DFT results

PBEsol gives MnP-type PdGe in Pnma an electronic density of states near the Fermi level (within about 0.2 eV) of 0.243 states/eV per atom.
MS0 predicts that ZnSn₂BeTe₄ in C2/m has an electronic density of states near the Fermi level (within about 0.2 eV) of 0.287 states/eV per atom.